Simulation summary

Within r²SCAN+D4, In3GaPSb3 (space group R3m) is found to have a formation energy of -0.21 eV per atom.
AlAg2Sr2 (space group Immm) was studied in DFT (PBEsol), where its lowest optical phonon at the zone centre (negative if imaginary) equals 82.48 cm⁻¹.
NaSrSb (space group F-43m) was studied in optB88-vdW (remark: doubtful), where its hole mass (harmonic mean over directions) equals 4.141 m_e.
Within vdW-DF3-opt1, SnGe (space group P-3m1) (at 1 GPa) is found to have a volume of 27.9 Å³ per atom.
TlRu2Sc3 (space group P4/mmm) was studied in DFT (PBEsol) (remark: without LO-TO splitting), where its highest zone-center phonon frequency equals 310 cm⁻¹.
Within HSE06 hybrid DFT, Al4SbBi3 (space group P-43m) (remark: without LO-TO splitting) is found to have a highest zone-center phonon frequency of 329 cm⁻¹.
Within HLE17, AuAg2 (space group I4/mmm) is found to have a density of states within about 0.2 eV of the Fermi level of 0.241 states/eV per atom and a mean Fermi velocity of 12.76 10⁵ m/s.
TiMoWAl (space group P4mm) was studied in BEEF-vdW, where its density of states within about 0.2 eV of the Fermi level equals 0.584 states/eV per atom and its mean Fermi velocity equals 2.792 10⁵ m/s.
Pb2Cd2SeTe3 (space group Pm) was studied in DFT (PBEsol), where its elastic Debye temperature equals 139.5 K.
GaB2N2P (space group I-4m2) was studied in HSE06 hybrid DFT, where its theoretical band gap equals 1.93 eV.
Within HSE06 hybrid DFT, wurtzite MgTe (space group P63mc) (at 1 GPa) is found to have a theoretical smallest direct gap of 3.432 eV. Measurements on MgTe (β, wurtzite, P63mc) at ambient pressure find a band gap of 3.49 eV (direct).
InGa5P5Sb (space group P3m1) (-1.2% biaxial strain in the (0001) plane) was studied in GFN1-xTB (tight binding) (remark: without LO-TO splitting), where its highest zone-center phonon frequency equals 371 cm⁻¹.
Sr9Te2Se (space group C2/m) (on the lattice of Ba9Te2Se) was studied in MACE-MPA-0 (machine-learned potential), where its lowest optical phonon at the zone centre (negative if imaginary) equals 33.69 cm⁻¹.
Within DSH, CdTe (space group R3m) is found to have a theoretical smallest direct gap of 1.821 eV. In the lab, CdTe (F-43m) shows a band gap of 1.47 eV (300 K).
Within DFT (PBEsol), NaCa2CsCl6 (space group R3) is found to have a static dielectric constant of 8.4.
Within r²SCAN+rVV10, Sn4SiGe3Se12 (space group P1) is found to have a density of 5.060 g/cm³, a mean distance to the nearest neighbour of 2.419 Å, a lattice constant a of 7.220 Å, a lattice constant b of 7.505 Å, a lattice constant c of 10.46 Å and a mean distance from Ge to its 4 nearest neighbours of 2.374 Å.